rMS-RPBEl gives Ag2Pt5Pd (Immm, no. 71) (+1.6% uniaxial strain along [001]) a DOS near E_F (about ±0.2 eV) of 0.929 states/eV per atom, a strain energy of 1.860 meV per atom and an applied uniaxial stress (σ > 0 for tension) of 2.518 GPa.
hybrid DFT (HSE06) gives ordered Hf0.5Ti0.5Al2 (F-43m, no. 216) a DOS near E_F (about ±0.2 eV) of 0.209 states/eV per atom, a G_Hill of 101.6 GPa, a Hill-averaged Young's modulus of 239.0 GPa, an elastic stiffness constant C11 of 270.5 GPa, an elastic stiffness constant C12 of 49.36 GPa and an elastic stiffness constant C44 of 95.95 GPa.
rVV10 gives WNbSe2Te2 (P3m1, no. 156) a DOS near E_F (about ±0.2 eV) of 0.584 states/eV per atom, a G_Hill of 21.22 GPa, a Hill-averaged Young's modulus of 54.62 GPa, an elastic stiffness constant C11 of 122.9 GPa, an elastic stiffness constant C12 of 33.76 GPa and an elastic stiffness constant C13 of 13.84 GPa.
WC gives NbH (Cccm) a DOS near E_F (about ±0.2 eV) of 0.293 states/eV per atom and a ⟨v_F⟩ of 6.076 10⁵ m/s.
DFT (r2SCAN) predicts that VMo2 (C2/m) has a DOS near E_F (about ±0.2 eV) of 0.538 states/eV per atom.
DFT (PBEsol) predicts that Ga2Fe2YC (P4/mmm, no. 123) (+3% biaxial strain in the (001) plane, other dimensions held) has a DOS near E_F (about ±0.2 eV) of 0.775 states/eV per atom, a strain energy of 32.47 meV per atom and a ⟨σ_∥⟩ (tension positive) of 12.02 GPa.
HISS gives Nb2CSb MAX phase (P63/mmc, no. 194) a DOS near E_F (about ±0.2 eV) of 0.358 states/eV per atom.
optB88-vdW predicts that Au2TiNb2 (I4/mmm, no. 139) (on the lattice of Nb2VAu2) has a DOS near E_F (about ±0.2 eV) of 0.910 states/eV per atom.
optB88-vdW gives PdPtTa2 (Cmmm, no. 65) a DOS near E_F (about ±0.2 eV) of 0.670 states/eV per atom and a ⟨v_F⟩ of 5.348 10⁵ m/s.
hybrid DFT (HSE06) gives Pt2Fe7 (P-31m) a DOS near E_F (about ±0.2 eV) of 0.354 states/eV per atom, a spin polarization near E_F of -33.15 % and a largest atomic spin magnetic moment of 3.279 μ_B.
MS2 predicts that Al3La (Pm-3m, no. 221) (remark: doubtful) has a DOS near E_F (about ±0.2 eV) of 0.449 states/eV per atom and a ⟨v_F⟩ of 6.109 10⁵ m/s.
v2-sregTM gives Al4NiLaGe2 (R-3m, no. 166) a DOS near E_F (about ±0.2 eV) of 0.223 states/eV per atom.
r2SCAN+SOC predicts that Ga2Ag2CaSr (P-3m1, no. 164) has a DOS near E_F (about ±0.2 eV) of 0.615 states/eV per atom.
HSE12 predicts that InPd2Pt2 (Immm, no. 71) has a DOS near E_F (about ±0.2 eV) of 0.398 states/eV per atom.
HISS+SOC predicts that NiV2 (P-3m1, no. 164) has a DOS near E_F (about ±0.2 eV) of 0.439 states/eV per atom.
hybrid DFT (HSE06) gives antiperovskite AlLa3C a DOS near E_F (about ±0.2 eV) of 0.418 states/eV per atom.
optB86b-vdW gives AlLaGe (I41md, no. 109) a DOS near E_F (about ±0.2 eV) of 0.240 states/eV per atom.
DFT (PBEsol) gives Hf2SeS (Imma) a DOS near E_F (about ±0.2 eV) of 0.390 states/eV per atom, a G_Hill of 67.54 GPa, a Hill-averaged Young's modulus of 170.8 GPa, a Poisson's ratio (Hill) of 0.265, a longitudinal sound velocity v_l (polycrystalline) of 4.425 km/s and a transverse wave speed c_T in a polycrystalline solid of 2.504 km/s.
DFT (r2SCAN) predicts that CoPdSi (F-43m) (on the lattice of IrPdSi) has a DOS near E_F (about ±0.2 eV) of 0.556 states/eV per atom, a ⟨v_F⟩ of 4.906 10⁵ m/s, a spin polarization near E_F of -56.38 % and a largest atomic spin magnetic moment of 0.508 μ_B.
r2SCAN+rVV10 predicts that AlW2 (P-3m1, no. 164) has a DOS near E_F (about ±0.2 eV) of 0.465 states/eV per atom and a ⟨v_F⟩ of 6.280 10⁵ m/s.
vdW-DF2 gives AuBa2 (P-3m1, no. 164) (+3% shear strain between [11-20] and [0001]) a DOS near E_F (about ±0.2 eV) of 0.894 states/eV per atom, a ⟨v_F⟩ of 4.032 10⁵ m/s, a strain energy of 0.714 meV per atom and a σ_shear of 0.140 GPa.
hybrid DFT (HSE06) gives Cu4AuLa (F-43m, no. 216) a DOS near E_F (about ±0.2 eV) of 0.399 states/eV per atom, a G_Hill of 22.84 GPa, a Hill-averaged Young's modulus of 63.63 GPa, an elastic stiffness constant C11 of 132.3 GPa, an elastic stiffness constant C12 of 82.59 GPa and an elastic stiffness constant C44 of 21.58 GPa.
DFT (r2SCAN) predicts that SnZnCu2Se3Te (Cm, no. 8) (+2.4% biaxial strain in the (001) plane, other dimensions held) has a DOS near E_F (about ±0.2 eV) of 0.062 states/eV per atom, a strain energy of 10.89 meV per atom and a ⟨σ_∥⟩ (tension positive) of 2.805 GPa.
BLYP gives VTiSi2C4 (P3m1) (on the lattice of WTiSi2C4) a DOS near E_F (about ±0.2 eV) of 0.367 states/eV per atom.